[DFT (PBEsol)] Pb3SSeTe [P3m1, #156], (11-20) surface plane, 4.3 Å film: electron affinity = 3.24 eV
[DFT (PBE)] SiSSe, 2D sheet (remark: doubtful): electron affinity = 5.32 eV
[hybrid DFT (HSE06)] AuRbS, (100) surface slab, about 10 Å thick, with Tl for the outermost Au: electron affinity = 4.27 eV
[rev-vdW-DF2] InAlTl2Se4 [I-42m, #121], (100) surface plane, 12.0 Å film: electron affinity = 5.09 eV
[PBEsol+D3(BJ)] 1T-tin diselenide [P-3m1, #164], 2D sheet, 4 layers: electron affinity = 5.34 eV [experiment: SnSe2 (P-3m1): electron affinity 5.18 eV (n-type)]
[DFT (PBE)] Pb3S2Se [P-3m1, #164], (11-20) surface plane, 8.4 Å film: electron affinity = 3.38 eV
[PBEsol+D3] 4H-zinc sulfide, (10-10) surface plane, 10.0 Å film: electron affinity = 4.10 eV [experiment: ZnS (phase not stated): electron affinity 3.9 eV (300 K)]
[HSE06@PBE] α-platinum dioxide [P-3m1, #164], 2D sheet, 2 layers: electron affinity = 5.11 eV